compound & space group & system & theory & result \\
\hline
Ag1 Cu1 & P4/nmm & - & r2SCAN+SOC & density of states N(E) averaged over approximately E$_F$ ± 0.2 eV 0.270 states/eV per atom; average Fermi velocity 11.24 10⁵ m/s \\
Ca1 La2 Se3 & P-3m1 & cell parameters taken from BaLa$_2$Se$_3$ & DFT-PBEsol & density of states N(E) averaged over approximately E$_F$ ± 0.2 eV 0.497 states/eV per atom; isotropically averaged Drude plasma energy 2.770 eV; in-plane Drude plasma frequency 3.260 eV; c-axis Drude plasma frequency 1.328 eV; ⟨ρλ⟩ (orientational average) 29.48 10⁻¹⁶ Ω m²; product of resistivity and electron mean free path in the ab plane 21.70 10⁻¹⁶ Ω m² \\
As1 Au1 C2 Mo4 & P-6m2 & cell parameters taken from Ta$_4$AuC$_2$As & SCAN & density of states N(E) averaged over approximately E$_F$ ± 0.2 eV 0.608 states/eV per atom \\
Au2In3Sn & P-4m2 & - & DFT (r2SCAN) & density of states N(E) averaged over approximately E$_F$ ± 0.2 eV 0.288 states/eV per atom; isotropically averaged Drude plasma energy 6.247 eV; in-plane Drude plasma frequency 6.348 eV; c-axis Drude plasma frequency 6.039 eV; ⟨ρλ⟩ (orientational average) 13.93 10⁻¹⁶ Ω m²; product of resistivity and electron mean free path in the ab plane 13.59 10⁻¹⁶ Ω m² \\
Pt1 Rh1 Sc1 Zn1 & F-43m & - & DFT (r2SCAN) & density of states N(E) averaged over approximately E$_F$ ± 0.2 eV 0.445 states/eV per atom; average Fermi velocity 3.943 10⁵ m/s; isotropically averaged Drude plasma energy 4.003 eV; ⟨ρλ⟩ (orientational average) 16.25 10⁻¹⁶ Ω m² \\
Bi2 Fe1 & I4/mcm & - & TM & density of states N(E) averaged over approximately E$_F$ ± 0.2 eV 0.752 states/eV per atom; spin polarisation in the vicinity of the Fermi level -52.30 %; largest on-site spin moment 2.552 μB \\
CrB-type YSi & Cmcm & under biaxial strain of +3% in the (100) plane & DFT (LDA) & density of states N(E) averaged over approximately E$_F$ ± 0.2 eV 0.606 states/eV per atom; average Fermi velocity 3.936 10⁵ m/s; E(ε) − E(0) 21.99 meV per atom; mean in-plane stress σ$_∥$ (positive = tensile) 5.307 GPa \\
As1 Ga5 N4 & Imm2 & cell parameters taken from Al$_5$N$_4$As & r2SCAN+rVV10 & density of states N(E) averaged over approximately E$_F$ ± 0.2 eV 0.081 states/eV per atom \\
Al2 As4 In3 N1 & R3m & cell parameters taken from In$_3$Al$_2$NP$_4$ & DFT (LDA) & density of states N(E) averaged over approximately E$_F$ ± 0.2 eV 0.067 states/eV per atom \\
In1 Nb1 Ti2 & Fm-3m & - & hybrid DFT (HSE06) & density of states N(E) averaged over approximately E$_F$ ± 0.2 eV 0.691 states/eV per atom; average Fermi velocity 4.492 10⁵ m/s \\
WGe & P4/nmm & - & DFT-PBEsol & density of states N(E) averaged over approximately E$_F$ ± 0.2 eV 0.196 states/eV per atom; average Fermi velocity 4.543 10⁵ m/s \\
HfTa3Rh4 & Cm & +0.8% biaxial strain in the (001) plane & DFT-PBEsol & density of states N(E) averaged over approximately E$_F$ ± 0.2 eV 0.800 states/eV per atom; E(ε) − E(0) 2.472 meV per atom; mean in-plane stress σ$_∥$ (positive = tensile) 3.054 GPa \\